Simulation summary

* Si(100)-(2×1), with one Br on each dimer atom, one impact of a neutral 35 eV Ar atom, incident along the normal, aimed at a point 0.1 Å from the middle of the widest gap between the top atoms, on a line that passes 1.90 Å from Si 1.2 Å below the top and 0.15 Å from Si 2.5 Å below the top, slab at 0 K, at the moment of the greatest force on the projectile: r2SCAN molecular dynamics (remark: the slab is thin for this impact; one trajectory, not a mean) projectile depth below the topmost host atom (negative if above) 1.18 angstrom
* amorphous oxide with a metal composition of In:Ga:Zn = 3:1:1, Ga atom (bonded to 5 O; to 4 O without the defect; 2.75 Å from the defect) at interstitial H (charge -1; as H on metal; nearest metals In at 1.8 Å, Zn at 1.9 Å, Ga at 2.7 Å, In at 2.9 Å and In at 3.3 Å): r²SCAN (remark: such values missed their lab check; a learned potential made the glass; usually not the lowest form at this charge) C_Q(⁷¹Ga) 24.1 MHz, electric-field-gradient (EFG) asymmetry η 0.33